| compound | space group | case | method | result | measured |
|---|---|---|---|---|---|
| Sc$_2$SbTe | R$\bar{3}$m, rhombohedral | - | DFT-r2SCAN | calculated density 5.51 g/cm^3; signed distance to the hull of all other phases (positive above) 34 meV atom⁻¹; cohesive energy 4.44 eV atom⁻¹; D(E$_F$) 0.53 per eV per atom | - |
| Hf$_5$TiN$_6$ (hafnium titanium nitride) | C2/m, monoclinic | - | DFT-r2SCAN | calculated density 12.56 g/cm^3; signed distance to the hull of all other phases (positive above) 39 meV atom⁻¹; cohesive energy 7.37 eV atom⁻¹; D(E$_F$) 0.32 per eV per atom | - |
| La$_{10}$Sn$_3$Sb$_3$ (lanthanum tin antimonide) | P$\bar{6}$2m, hexagonal | - | r²SCAN+rVV10 | calculated density 6.54 g/cm^3; signed distance to the hull of all other phases (positive above) 10 meV atom⁻¹; cohesive energy 4.83 eV atom⁻¹; D(E$_F$) 0.65 per eV per atom | - |
| In$_{36}$ReTe$_{18}$Se$_{17}$ | P3m1, trigonal | - | r²SCAN+rVV10 | calculated density 5.78 g/cm^3; signed distance to the hull of all other phases (positive above) 79 meV atom⁻¹; cohesive energy 3.15 eV atom⁻¹ | - |
| hcp Mn | P6$_3$/mmc, hexagonal | no spin | DFT-r2SCAN | calculated density 8.76 g/cm^3; cohesive energy 2.69 eV atom⁻¹; D(E$_F$) 1.205 per eV per atom | Mn (I-43m): cohesive energy 279 kJ/mol, or 2.89 eV per atom (enthalpy of atomisation); Mn (α, cubic (A12), I-43m): density 7.473 g/cm³ (298 K) |
| MgCd2Se3 | Imm2 | - | DFT-r2SCAN | calculated density 4.81 g/cm^3; cohesive energy 2.90 eV atom⁻¹ | - |
| Cu3In2GaSe6 | C2 | - | r²SCAN+rVV10 | calculated density 5.73 g/cm^3; signed distance to the hull of all other phases (positive above) 4 meV atom⁻¹; cohesive energy 3.62 eV atom⁻¹ | - |
| Sc2Pt3Si5 | Cmc21 | - | DFT-r2SCAN | calculated density 8.59 g/cm^3; signed distance to the hull of all other phases (positive above) 46 meV atom⁻¹; cohesive energy 5.71 eV atom⁻¹; D(E$_F$) 0.16 per eV per atom | - |